Simulation summary

indium-doped wurtzite AlN (4.17% of cation sites), σ = 0, single SQS configuration, Al46In2N48 | r2SCAN+rVV10 | effective coordination number (ECN) of Al: 4.0 | d_mean(Al), bond length: 1.892 Å | effective coordination number (ECN) of In: 4.0 | d_mean(In), bond length: 2.102 Å | effective coordination number (ECN) of N: 3.9 | d_mean(N), bond length: 1.896 Å
scandium-doped wurtzite AlN (50% of cation sites), (0001) film, 0% epitaxial strain, one Al24Sc24N48 SQS supercell | r2SCAN+rVV10 | effective coordination number (ECN) of Al: 3.9 | d_mean(Al), bond length: 1.914 Å | effective coordination number (ECN) of Sc: 4.1 | d_mean(Sc), bond length: 2.097 Å | effective coordination number (ECN) of N: 3.8 | d_mean(N), bond length: 1.985 Å
cubic zinc-blende AlN with Ge substituted on 18.8% of the cation sites and 6.25% of the cation sites left vacant for charge compensation, σ = 0, single SQS configuration, Al36Ge9N48 | r2SCAN+rVV10 | effective coordination number (ECN) of Al: 3.9 | d_mean(Al), bond length: 1.885 Å | effective coordination number (ECN) of Ge: 3.8 | d_mean(Ge), bond length: 1.859 Å | effective coordination number (ECN) of N: 3.7 | d_mean(N), bond length: 1.880 Å
layered h-Al0.75Sc0.25N (constrained flat) doped with 2.08 cat.% Zn and with O on 2.08% of the anion sites, σ = 0, single SQS configuration, Al35Sc12ZnN47O | r2SCAN+rVV10 | effective coordination number (ECN) of Al: 4.6 | d_mean(Al), bond length: 1.967 Å | effective coordination number (ECN) of Sc: 4.9 | d_mean(Sc), bond length: 2.101 Å | effective coordination number (ECN) of Zn: 4.3 | d_mean(Zn), bond length: 2.049 Å
planar-constrained hexagonal h-AlN with 33.3% of the cations replaced by Sc, lattice-matched in plane to wurtzite (0001), biaxially strained by +2%, one SQS supercell (Al32Sc16N48) | r2SCAN+rVV10 | effective coordination number (ECN) of Al: 4.0 | d_mean(Al), bond length: 1.914 Å | effective coordination number (ECN) of Sc: 4.6 | d_mean(Sc), bond length: 2.073 Å | effective coordination number (ECN) of N: 4.1 | d_mean(N), bond length: 1.959 Å
cubic zinc-blende Al0.75Sc0.25N with 12.5% of the cations substituted by In, σ = 0, single SQS configuration, Al30Sc12In6N48 | r2SCAN+rVV10 | effective coordination number (ECN) of Al: 4.0 | d_mean(Al), bond length: 1.912 Å | effective coordination number (ECN) of Sc: 4.0 | d_mean(Sc), bond length: 2.071 Å | effective coordination number (ECN) of In: 4.0 | d_mean(In), bond length: 2.133 Å
polar Pca2₁ Hf0.5Zr0.5O2 containing Al on 6.25% of cation sites together with compensating O-site vacancies on 1.56% of O sites, film constrained in plane to the (111) net of the polar phase, biaxially strained by 0%, own lowest-energy orientation, alloy modeled by one Hf15Zr15Al2O63 SQS | r2SCAN+rVV10 | effective coordination number (ECN) of Al: 5.0 | d_mean(Al), bond length: 1.898 Å | effective coordination number (ECN) of Hf: 6.6 | d_mean(Hf), bond length: 2.126 Å | effective coordination number (ECN) of Zr: 6.5 | d_mean(Zr), bond length: 2.134 Å
wurtzite Al0.67Sc0.33N with carbon and oxygen impurities occupying 2.08% and 2.08% of the anion sublattice, respectively, σ = 0, single SQS configuration, Al32Sc16CN46O | r2SCAN+rVV10 | effective coordination number (ECN) of Al: 4.0 | d_mean(Al), bond length: 1.907 Å | effective coordination number (ECN) of Sc: 4.0 | d_mean(Sc), bond length: 2.080 Å | effective coordination number (ECN) of N: 3.8 | d_mean(N), bond length: 1.945 Å
layered hexagonal (held flat) AlN with Be on 16.7% of the cation sites and Hf on 16.7% of the cation sites, stress-free, one quasi-random Al32Be8Hf8N48 cell | r2SCAN+rVV10 | effective coordination number (ECN) of Al: 4.3 | d_mean(Al), bond length: 1.936 Å | effective coordination number (ECN) of Be: 3.1 | d_mean(Be), bond length: 1.806 Å | effective coordination number (ECN) of Hf: 4.7 | d_mean(Hf), bond length: 2.070 Å
yttrium-doped wurtzite AlN (8.33% of cation sites), (0001) film, -1% epitaxial strain, one Al44Y4N48 SQS supercell | r2SCAN+rVV10 | effective coordination number (ECN) of Al: 4.0 | d_mean(Al), bond length: 1.890 Å | effective coordination number (ECN) of Y: 4.0 | d_mean(Y), bond length: 2.179 Å | effective coordination number (ECN) of N: 3.8 | d_mean(N), bond length: 1.897 Å
AlN in the NaCl (B1) structure containing 41.7% scandium on the metal sites, σ = 0, single SQS configuration, Al28Sc20N48 | r2SCAN+rVV10 | effective coordination number (ECN) of Al: 5.8 | d_mean(Al), bond length: 2.081 Å | effective coordination number (ECN) of Sc: 5.9 | d_mean(Sc), bond length: 2.171 Å | effective coordination number (ECN) of N: 5.8 | d_mean(N), bond length: 2.114 Å
wurtzite AlN alloyed with Ca and Si at 25% and 25% of the cation sites, respectively, σ = 0, single SQS configuration, Al24Ca12Si12N48 | r2SCAN+rVV10 | effective coordination number (ECN) of Al: 3.8 | d_mean(Al), bond length: 1.899 Å | effective coordination number (ECN) of Ca: 4.1 | d_mean(Ca), bond length: 2.286 Å | effective coordination number (ECN) of Si: 3.6 | d_mean(Si), bond length: 1.757 Å
ZrO2:Al,Ga (antipolar Pbca, Al = 6.25% of cations, Ga = 6.25% of cations, compensating V_O = 3.12% of O sites), σ = 0, single SQS configuration, Zr28Al2Ga2O62 | r2SCAN+rVV10 | effective coordination number (ECN) of Al: 5.3 | d_mean(Al), bond length: 1.931 Å | effective coordination number (ECN) of Zr: 6.6 | d_mean(Zr), bond length: 2.140 Å | effective coordination number (ECN) of Ga: 4.8 | d_mean(Ga), bond length: 1.952 Å
polar Pca2₁ HfO2 containing Al on 6.25% of cation sites together with compensating O-site vacancies on 1.56% of O sites, (111) film, +1% epitaxial strain, one Hf30Al2O63 SQS supercell | r2SCAN+rVV10 | effective coordination number (ECN) of Al: 5.1 | d_mean(Al), bond length: 1.916 Å | effective coordination number (ECN) of Hf: 6.5 | d_mean(Hf), bond length: 2.126 Å | effective coordination number (ECN) of O: 3.3 | d_mean(O), bond length: 2.110 Å
lanthanum-doped wurtzite AlN (8.33% of cation sites), (0001) film, +2% epitaxial strain, one Al44La4N48 SQS supercell | r2SCAN+rVV10 | effective coordination number (ECN) of Al: 3.9 | d_mean(Al), bond length: 1.921 Å | effective coordination number (ECN) of La: 4.2 | d_mean(La), bond length: 2.341 Å | effective coordination number (ECN) of N: 3.7 | d_mean(N), bond length: 1.926 Å
scandium-doped wurtzite AlN (8.33% of cation sites), (0001) film, -1% epitaxial strain, one Al44Sc4N48 SQS supercell | r2SCAN+rVV10 | effective coordination number (ECN) of Al: 4.0 | d_mean(Al), bond length: 1.885 Å | effective coordination number (ECN) of Sc: 4.0 | d_mean(Sc), bond length: 2.045 Å | effective coordination number (ECN) of N: 3.9 | d_mean(N), bond length: 1.893 Å
wurtzite AlN alloyed with Ca and Si at 8.33% and 8.33% of the cation sites, respectively, (0001) film, -2% epitaxial strain, one Al40Ca4Si4N48 SQS supercell | r2SCAN+rVV10 | effective coordination number (ECN) of Al: 3.9 | d_mean(Al), bond length: 1.874 Å | effective coordination number (ECN) of Ca: 4.0 | d_mean(Ca), bond length: 2.201 Å | effective coordination number (ECN) of Si: 3.9 | d_mean(Si), bond length: 1.773 Å
cubic zinc-blende AlN with 8.33% of the cations substituted by Yb, σ = 0, single SQS configuration, Al44Yb4N48 | r2SCAN+rVV10 | effective coordination number (ECN) of Al: 4.0 | d_mean(Al), bond length: 1.899 Å | effective coordination number (ECN) of Yb: 4.0 | d_mean(Yb), bond length: 2.149 Å | effective coordination number (ECN) of N: 3.9 | d_mean(N), bond length: 1.907 Å
wurtzite Al0.67Sc0.33N with Zn on 2.08% of the cation sites and Ti on 2.08% of the cation sites, stress-free, one quasi-random Al30Sc16TiZnN48 cell | r2SCAN+rVV10 | effective coordination number (ECN) of Al: 4.0 | d_mean(Al), bond length: 1.906 Å | effective coordination number (ECN) of Sc: 4.0 | d_mean(Sc), bond length: 2.075 Å | effective coordination number (ECN) of Zn: 4.0 | d_mean(Zn), bond length: 2.040 Å
wurtzite AlN with Y on 25% of the cation sites, with the dopants confined to every second basal plane, stress-free, Al36Y12N48 cell | r2SCAN+rVV10 | effective coordination number (ECN) of Al: 3.9 | d_mean(Al), bond length: 1.925 Å | effective coordination number (ECN) of Y: 3.9 | d_mean(Y), bond length: 2.176 Å | effective coordination number (ECN) of N: 3.6 | d_mean(N), bond length: 1.955 Å
aluminum–yttrium co-doped tetragonal HfO2 (P42/nmc), on 6.25% and 6.25% of cation sites respectively, with 3.12% of O sites vacant as compensation, σ = 0, single SQS configuration, Hf28Al2Y2O62 | r2SCAN+rVV10 (remark: the tetragonal cell is distorted, and is tetragonal only on average) | effective coordination number (ECN) of Al: 4.3 | d_mean(Al), bond length: 1.831 Å | effective coordination number (ECN) of Hf: 6.6 | d_mean(Hf), bond length: 2.128 Å | effective coordination number (ECN) of Y: 6.8 | d_mean(Y), bond length: 2.311 Å
wurtzite AlN with Zn on 8.33% of the cation sites and Ta on 4.17% of the cation sites, stress-free, one quasi-random Al42Zn4Ta2N48 cell | r2SCAN+rVV10 | effective coordination number (ECN) of Al: 4.0 | d_mean(Al), bond length: 1.891 Å | effective coordination number (ECN) of Zn: 4.0 | d_mean(Zn), bond length: 2.019 Å | effective coordination number (ECN) of Ta: 3.9 | d_mean(Ta), bond length: 1.937 Å
polar Pca2₁ HfO2 containing Al on 12.5% of cation sites together with compensating O-site vacancies on 3.12% of O sites, σ = 0, single SQS configuration, Hf28Al4O62 | r2SCAN+rVV10 (remark: a more distorted form of the stress-free polar phase is lower) | effective coordination number (ECN) of Al: 5.0 | d_mean(Al), bond length: 1.887 Å | effective coordination number (ECN) of Hf: 6.3 | d_mean(Hf), bond length: 2.113 Å | effective coordination number (ECN) of O: 3.1 | d_mean(O), bond length: 2.078 Å
aluminum–gallium co-doped tetragonal Hf0.5Zr0.5O2 (P42/nmc), on 3.12% and 3.12% of cation sites respectively, with 1.56% of O sites vacant as compensation, σ = 0, single SQS configuration, Hf15Zr15AlGaO63 | r2SCAN+rVV10 (remark: the tetragonal cell is distorted, and is tetragonal only on average; the atoms moved further after the cell was relaxed, which leaves some stress) | effective coordination number (ECN) of Al: 4.0 | d_mean(Al), bond length: 1.822 Å | effective coordination number (ECN) of Hf: 6.3 | d_mean(Hf), bond length: 2.118 Å | effective coordination number (ECN) of Zr: 6.6 | d_mean(Zr), bond length: 2.145 Å
wurtzite AlN alloyed with Zn and Ta at 4.17% and 2.08% of the cation sites, respectively, σ = 0, single SQS configuration, Al45Zn2TaN48 | r2SCAN+rVV10 | effective coordination number (ECN) of Al: 4.0 | d_mean(Al), bond length: 1.889 Å | effective coordination number (ECN) of Zn: 4.0 | d_mean(Zn), bond length: 2.022 Å | effective coordination number (ECN) of Ta: 4.0 | d_mean(Ta), bond length: 1.940 Å
B1-phase AlN with Zn occupying 12.5% and Ti occupying 12.5% of cation sites, σ = 0, single SQS configuration, Al36Zn6Ti6N48 | r2SCAN+rVV10 | effective coordination number (ECN) of Al: 5.9 | d_mean(Al), bond length: 2.032 Å | effective coordination number (ECN) of Ti: 5.8 | d_mean(Ti), bond length: 2.051 Å | effective coordination number (ECN) of Zn: 5.9 | d_mean(Zn), bond length: 2.130 Å
B1-phase Al0.67Sc0.33N with Mg occupying 2.08% and Hf occupying 2.08% of cation sites, σ = 0, single SQS configuration, Al30Sc16HfMgN48 | r2SCAN+rVV10 | effective coordination number (ECN) of Al: 5.8 | d_mean(Al), bond length: 2.075 Å | effective coordination number (ECN) of Sc: 5.9 | d_mean(Sc), bond length: 2.165 Å | effective coordination number (ECN) of Mg: 5.9 | d_mean(Mg), bond length: 2.156 Å
AlN in the NaCl (B1) structure containing 4.17% ytterbium on the metal sites, σ = 0, single SQS configuration, Al46Yb2N48 | r2SCAN+rVV10 | effective coordination number (ECN) of Al: 5.9 | d_mean(Al), bond length: 2.029 Å | effective coordination number (ECN) of Yb: 6.0 | d_mean(Yb), bond length: 2.183 Å | effective coordination number (ECN) of N: 5.9 | d_mean(N), bond length: 2.034 Å
ZB Al0.75Sc0.25N:Mg (Mg on 6.25% of cation sites, compensating V_N on 2.08% of N sites), σ = 0, single SQS configuration, Al33Sc12Mg3N47 | r2SCAN+rVV10 | effective coordination number (ECN) of Al: 4.0 | d_mean(Al), bond length: 1.908 Å | effective coordination number (ECN) of Sc: 3.8 | d_mean(Sc), bond length: 2.058 Å | effective coordination number (ECN) of Mg: 3.3 | d_mean(Mg), bond length: 2.006 Å
wurtzite AlN alloyed with Zn and Si at 8.33% and 8.33% of the cation sites, respectively, (0001) film, 0% epitaxial strain, one Al40Zn4Si4N48 SQS supercell | r2SCAN+rVV10 | effective coordination number (ECN) of Al: 3.9 | d_mean(Al), bond length: 1.884 Å | effective coordination number (ECN) of Zn: 4.0 | d_mean(Zn), bond length: 2.011 Å | effective coordination number (ECN) of Si: 3.9 | d_mean(Si), bond length: 1.779 Å
planar-constrained hexagonal h-Al0.75Sc0.25N with 8.33% of the cations replaced by In, σ = 0, single SQS configuration, Al32Sc12In4N48 | r2SCAN+rVV10 | effective coordination number (ECN) of Al: 4.5 | d_mean(Al), bond length: 1.972 Å | effective coordination number (ECN) of In: 4.8 | d_mean(In), bond length: 2.157 Å | effective coordination number (ECN) of Sc: 4.8 | d_mean(Sc), bond length: 2.112 Å
wurtzite AlN alloyed with Sr and Sn at 12.5% and 12.5% of the cation sites, respectively, σ = 0, single SQS configuration, Al36Sr6Sn6N48 | r2SCAN+rVV10 | effective coordination number (ECN) of Al: 3.9 | d_mean(Al), bond length: 1.908 Å | effective coordination number (ECN) of Sn: 4.0 | d_mean(Sn), bond length: 2.073 Å | effective coordination number (ECN) of Sr: 4.1 | d_mean(Sr), bond length: 2.388 Å